Computed values

Calculations on hexagonal GeSb2Te4 in R-3m with vdW-DF3-opt2 yield a volume of 30.9 Å³/atom. With r²SCAN, we obtain for Ni2IrSi in Imma, #74 a largest atomic moment of 0.39 μB, a magnetisation of 0.21 T, a size of the spin polarisation at Fermi level of 24 % and a lead of parallel spins over the best other order of 8.5 meV per magnetic atom. Calculations on NaZnMnI5 in R3, #146 with r²SCAN yield a volume of 49.9 Å³/atom. Calculations on AgMnF4 in R-3, #148 with GGA-PBE yield a calculated band gap of 1.59 eV. Calculations on VRh6GaH2 in Fm-3m, #225 with r²SCAN yield a bulk modulus of 253 GPa. In experiments on Ca(ClO4)2 (Pbca), the formation enthalpy is -175.56 kcal/mol (solution calorimetry). Calculations on Ca(ClO4)2 in C2/m with r²SCAN yield an energy of formation of -0.63 eV/atom. With r²SCAN+U, we obtain for Cr2Te4O11 in P2_1/c, #14 a net moment of 0.00 μB/atom. With r²SCAN, we obtain for NaRhGe in I4/mmm, #139 a net moment of 0.00 μB/atom. With r²SCAN+rVV10, we obtain for Ag3Au5Se2S2 in P2/m, #10 a net moment of 0.00 μB/atom. With r²SCAN, we obtain for Y2HfPt3 in Immm, #71 a density of 12.59 g/cm³, a cohesive energy of 6.57 eV/atom and a states at Fermi level of 0.513 per eV per atom. As measured, SrNi2Ge2 (I4/mmm) has a band gap of 0 eV (ThCr2Si2 type, a metal, no gap). With GGA-PBE, we obtain for SrNi2Ge2 in I4/mmm, #139 a calculated band gap of 0.00 eV. With r²SCAN+rVV10, we obtain for Ti6Os2Zn in I4/mmm, #139 a volume of 15.5 Å³/atom.